Computed values

[DFT (PBEsol)] Nb10CuRh (C2/m): bulk elastic modulus = 192 GPa
[hybrid DFT (HSE06)] Ca3Pt2Ge3 (P21/m): electronic density of states near the Fermi level (within about 0.4 eV) = 0.401 states/eV per atom
[DFT (PBEsol)] Zr6Ru5Pd(001) (Immm), t_film = 6.9 Å: electron work function = 4.30 eV
[MACE-MPA-0 (machine-learned potential)] Ir2YO6 (P-31m): volume per atom = 12.7 Å3/atom
[DFT (PBEsol)] Pd3AuP8 (R-3): formation enthalpy = -0.38 eV/atom
[MS-PBEl] lithium chloride, (110) film, t ≈ 12 Å, outermost Li atoms replaced with Cu: calculated band gap = 3.11 eV
[DFT (PBEsol)] FeCoSi (Pnma), Ge substituting for Si, 1 in 8: cell parameter a = 4.820 Å, b = 3.739 Å, length of lattice vector c = 7.063 Å, mean dopant-site bond length (CN = 10) = 2.439 Å, atomic volume change ΔΩ/Ω_0 = 1.535 %
[DFT (PBEsol)] Si3CGe2(11-20) (P3m1), t_film = 3.6 Å: surface formation energy = 0.59 J/m2
[DFT (PBEsol)] ScPtAl(001) (Pnma), t_film = 3.8 Å: surface formation energy = 1.64 J/m2
[DFT (r2SCAN)] Ba4CaZn(101) (P4/mmm), t_film = 8.0 Å: electronic density of states near the Fermi level (within about 0.2 eV) = 1.841 states/eV per atom
[MS-B86bl] ZrTi4 (I4/m) (remark: doubtful: it includes the strain energy of another functional's geometry): formation enthalpy = 0.07 eV/atom
[DFT (r2SCAN)] NbTi5C6 (C2/m): electronic density of states near the Fermi level (within about 0.4 eV) = 0.199 states/eV per atom
[hybrid DFT (HSE06)] copper germanium sulphide(010) (Fdd2), t_film = 5.6 Å: valence band maximum below the vacuum level = 5.83 eV
[hybrid DFT (HSE06)] Ru2Co3Al5(101) (P4/mmm), t_film = 11.3 Å: calculated band gap = 0.00 eV
[r²SCAN+D4] CsC2N2I3 (Pmmn), Si substituting for N, 1 in 8 (remark: doubtful: the cell isn't fully relaxed): total spin moment m_s of the cell = 1 μB, maximum local spin moment = 0.279 μB
[hybrid DFT (HSE06)] Bi2SbTe4 (Imma): volume per atom = 34.9 Å3/atom